Simulation summary

Compound  Symmetry  Functional  Result
CdBeS2  P-4m2  r2SCAN  field gradient Vzz (S) -3.52 ×10²¹ V/m²; field gradient's asymmetry (S) 0.31; quadrupole coupling size (S) 5.90 MHz; highest NQR line (S) 3.00 MHz
NaZn3(H2AsO4)(AsO4)2  C2/c  r2SCAN  field gradient Vzz (Na) 1.93 ×10²¹ V/m²; field gradient's asymmetry (Na) 0.25; quadrupole coupling size (Na) 4.85 MHz; highest NQR line (Na) 2.45 MHz; field gradient Vzz (H) 1.17 ×10²¹ V/m²; field gradient's asymmetry (H) 0.38
PbIn2NpCl8  P2/m  r2SCAN+U  field gradient Vzz (Pb) -17.8 ×10²¹ V/m²; field gradient's asymmetry (Pb) 0.84; field gradient Vzz (In) 6.95 ×10²¹ V/m²; field gradient's asymmetry (In) 0.29; quadrupole coupling size (In) 130 MHz; highest NQR line (In) 21.5 MHz
BaHfCuAs3  Cmcm  r2SCAN  field gradient Vzz (Ba) 11.2 ×10²¹ V/m²; field gradient's asymmetry (Ba) 0.25; quadrupole coupling size (Ba) 63.8 MHz; highest NQR line (Ba) 32.2 MHz; field gradient Vzz (Hf) -13.8 ×10²¹ V/m²; field gradient's asymmetry (Hf) 0.58